Calculated properties

When SnZnSeTe (P6_3mc) is calculated with vdW-DF, the effective mass of electrons is 0.11 m₀. When Na2AuBr (Fm-3m) is calculated with PBEsol, the effective mass of electrons is 0.23 m₀. We ran optPBE-vdW on Sr3Sc2O6 (I4/mmm) and found that its effective mass of electrons is 1.36 m₀. When YLuV2O8 (I-4m2) is calculated with r²SCAN+D3(BJ)-ATM, the effective mass of electrons is 1.17 m₀. When YSi2TaO8 (I-4) is calculated with r²SCAN+rVV10 (remark: doubtful), the effective mass of electrons is 5.45 m₀. When calcium thioaluminate (Cccm) is calculated with LDA, the effective mass of electrons is 0.84 m₀. We ran r2SCAN on Cd5OTe4 (I-4m2) and found that its effective mass of electrons is 0.08 m₀. We ran LDA on K2Tl2SeS3 (Fmm2) (remark: doubtful) and found that its effective mass of electrons is 0.38 m₀. When Zn4SSe2Te (Pmm2) is calculated with mBEEF, the effective mass of electrons is 0.15 m₀. We ran r2SCAN on Ba2ZrS2Te2 (I4/mmm) (remark: doubtful: the gap is so narrow that the bands may be inverted) and found that its effective mass of electrons is 0.30 m₀. We ran AM05 on Na2SnH6 (Fm-3m) and found that its effective mass of electrons is 0.32 m₀. When MgCdZnTe3 (P6_3mc) is calculated with r²SCAN+rVV10, the effective mass of electrons is 0.13 m₀.